Simulation summary

- AgTaSb2Te6 (space group #11): r2SCAN+rVV10 (remark: the magnetic order is undecided) largest atomic moment 0.51 μB, magnetisation 0.03 T, size of the spin polarisation at Fermi level 14 %, lead of parallel spins over the best other order 0.0 meV per magnetic atom
- Ba3Re2O9 (space group #166): HSE largest atomic moment 0.34 μB, magnetisation 0.00 T, lead of parallel spins over the best other order -61.8 meV per magnetic atom
- BeMn3O4 (space group #215): r2SCAN+U largest atomic moment 3.98 μB, magnetisation 0.00 T, lead of parallel spins over the best other order -199.4 meV per magnetic atom
- Tl3PbNi4O14 (space group #51): r²SCAN (remark: the magnetic order is undecided) largest atomic moment 0.69 μB, magnetisation 0.05 T, size of the spin polarisation at Fermi level 100 %, lead of parallel spins over the best other order 1 meV per magnetic atom